Simulation summary

Within HSE06, SrK2SiS3Se (P1, no. 1) is found to have a lowest optical phonon frequency at Γ (imaginary shown as negative) of 65.40 1/cm.

HfS (I41md) was studied in PBEsol, where its lowest optical phonon frequency at Γ (imaginary shown as negative) equals 127.1 1/cm.

yttrium niobate (YNbO4) (C2/m, no. 12) was studied in MACE-MPA-0 (machine-learned potential), where its lowest optical phonon frequency at Γ (imaginary shown as negative) equals -42.63 1/cm.

Ca2BiSbO6 (R-3) (on the lattice of Ba2BiSbO6) was studied in HSE06, where its lowest optical phonon frequency at Γ (imaginary shown as negative) equals 58.67 1/cm.

SrTaPt (P4/nmm, no. 129) was studied in SevenNet-l3i5 (machine-learned potential) (remark: doubtful: it relaxed to a cell whose proportions differ from the given one's by over 8%), where its lowest optical phonon frequency at Γ (imaginary shown as negative) equals 50.55 1/cm.

TiPtO4 (I41md) was studied in r2SCAN, where its lowest optical phonon frequency at Γ (imaginary shown as negative) equals 107.4 1/cm.

Within PBEsol, Ga2AlAs2Sb5 (R3m, no. 160) is found to have a lowest optical phonon frequency at Γ (imaginary shown as negative) of 33.22 1/cm.

SrGa4O7 (C2/c, no. 15) (uniaxially strained by +0.75% along [010]) was studied in r2SCAN, where its lowest optical phonon frequency at Γ (imaginary shown as negative) equals 74.63 1/cm, its average high-frequency dielectric constant equals 3.110 and its n∞ (orientational average) equals 1.764.

Within HSE06, CaPdCu4 (F-43m, no. 216) is found to have a lowest optical phonon frequency at Γ (imaginary shown as negative) of 81.12 1/cm.

Within r²SCAN+D3(BJ), pyrophyllite dehydroxylate (Al2Si4O11) (uniaxially strained by +1.5% along [010]) is found to have a lowest optical phonon frequency at Γ (imaginary shown as negative) of 94.39 1/cm.

Y4PAsBi2 (P2/m, no. 10) was studied in r2SCAN, where its lowest optical phonon frequency at Γ (imaginary shown as negative) equals 67.09 1/cm.

Within SevenNet-0 (machine-learned potential), BaIrGe (P4/nmm, no. 129) ((001) biaxial strain, ε = -1.5%) is found to have a lowest optical phonon frequency at Γ (imaginary shown as negative) of 15.47 1/cm.

LiLa2AuO2Te2 (P-4m2) was studied in r2SCAN, where its lowest optical phonon frequency at Γ (imaginary shown as negative) equals 31.62 1/cm, its average high-frequency dielectric constant equals 7.639 and its n∞ (orientational average) equals 2.764.

lead monoxide (PbO) (Pnma, no. 62) (pressure: 3 GPa) was studied in rVV10, where its lowest optical phonon frequency at Γ (imaginary shown as negative) equals 11.33 1/cm.

InAlB2N4 (Pmm2, no. 25) was studied in PBEsol, where its lowest optical phonon frequency at Γ (imaginary shown as negative) equals 155.2 1/cm, its κl,avg (300 K) equals 24.35 W m⁻¹ K⁻¹ and its lattice thermal conductivity (κxx + κyy + κzz)/3 at 300 K with one isotope per element equals 24.50 W m⁻¹ K⁻¹.

Within MACE-MPA-0 (machine-learned potential), TiNb2C2 (Immm, no. 71) is found to have a lowest optical phonon frequency at Γ (imaginary shown as negative) of 181.2 1/cm.